Calculated properties

Si dangling bond (backed by two O and one Si) with Al in place of the Si near the interface of SiO2 on Si(001) (model 2), 0.9 Å into the amorphous SiO2 from interface 1 by hybrid DFT (HSE06) (remark: one site in one model; the defect moves or rebonds away from this site) => M_tot (spin) for charge state -2 0.00 Bohr magnetons, distance from the Al atom to its nearest bonded neighbor, O, in the -2 charge state 1.744 Å, intrinsic atomic orbital (IAO) partial charge of Al in charge state -2 1.14 e
As dangling bond (backed by two Ga and one In) with added OH near the interface of Al2O3 on In0.5Ga0.5As(110), 1.0 Å into the In0.5Ga0.5As from interface 2, the lower (110) face of In0.5Ga0.5As against Al2O3 by hybrid DFT (HSE06) (remark: one site in one model; the passivant also bonds to other atoms) => M_tot (spin) for charge state -2 0.00 Bohr magnetons